TiCu2 (Cmcm) (+1.5% uniaxial strain along [001]) was studied in r2SCAN meta-GGA, where its distance from titanium to the furthest atom in its first coordination sphere equals 2.956 Å and its average lateral strain equals -0.326 %. Ti<sub>6</sub>C<sub>5</sub>S (C2/m) (external pressure of 6 GPa) was studied in r2SCAN meta-GGA, where its distance from titanium to the furthest atom in its first coordination sphere equals 2.353 Å and its dilatation ΔV/V equals -2.463 %. HfTi7O16 (P1) (+1% uniaxial strain along [001]) was studied in r2SCAN meta-GGA, where its distance from titanium to the furthest atom in its first coordination sphere equals 2.110 Å and its average lateral strain equals -0.374 %. HfTi<sub>2</sub>N<sub>3</sub> (C2/m) ((010) biaxial strain, ε = +0.5%) was studied in r2SCAN meta-GGA, where its distance from titanium to the furthest atom in its first coordination sphere equals 2.296 Å and its relative change in the (010) interplanar spacing equals -0.216 %. Within DFT (PBEsol), Co<sub>5</sub>CuTi<sub>6</sub> (Cmmm) ((100) biaxial strain, ε = +2%) is found to have a distance from titanium to the furthest atom in its first coordination sphere of 2.637 Å and a relative change in the (100) interplanar spacing of -2.193 %. TaCo6Ti5 (Cmmm) (at 20 GPa) was studied in DFT (PBEsol), where its distance from titanium to the furthest atom in its first coordination sphere equals 2.579 Å and its dilatation ΔV/V equals -8.814 %. ordered Ti<sub>0.5</sub>Zr<sub>0.5</sub>O<sub>2</sub> (C2/m) (-3% axial strain in the [001] direction) was studied in r2SCAN meta-GGA, where its distance from titanium to the furthest atom in its first coordination sphere equals 2.145 Å and its average lateral strain equals 0.967 %. TiMo<sub>3</sub>N<sub>4</sub> (P2/m) ((001) biaxial strain, ε = +4.5%) was studied in r2SCAN meta-GGA, where its distance from titanium to the furthest atom in its first coordination sphere equals 2.185 Å and its relative change in the (001) interplanar spacing equals -2.279 %. Within r2SCAN meta-GGA, Ti<sub>2</sub>NbNi<sub>3</sub>Cu<sub>3</sub>Al<sub>3</sub> (Imm2) (external pressure of 15 GPa) is found to have a distance from titanium to the furthest atom in its first coordination sphere of 2.501 Å and a dilatation ΔV/V of -7.187 %. B19 TiAu martensite (external pressure of 7.5 GPa) was studied in DFT (PBEsol), where its distance from titanium to the furthest atom in its first coordination sphere equals 2.880 Å and its dilatation ΔV/V equals -4.417 %. Within r2SCAN meta-GGA, Ti2CuAl (Pmmm) is found to have a distance from titanium to the furthest atom in its first coordination sphere of 2.870 Å. Within r2SCAN meta-GGA, Ti7Mn2 (C2/m) (-1.6% biaxial strain in the (001) plane) is found to have a distance from titanium to the furthest atom in its first coordination sphere of 3.004 Å and a relative change in the (001) interplanar spacing of 1.272 %.